Computed values

Within r2SCAN meta-GGA, V2Mo [Fmmm] is found to have a ΔEf of -0.07 eV per atom.

Hg2HfF6 [C2/m] was studied in HSE06 hybrid DFT, where its ΔEf equals -2.77 eV per atom.